- alpha-NaFeO2 (space group R-3m): optB86b-vdW (remark: not the ground state; doubtful: it includes the strain energy of another functional's geometry) total energy with respect to the P41212 structure -48.48 meV/atom
- O₂Si (space group I4₁/amd, No. 141): BKS (force field) total energy with respect to the P41212 structure -147.1 meV/atom
- CO₂ (space group P6₄22, No. 181): PBE total energy with respect to the P41212 structure 235.8 meV/atom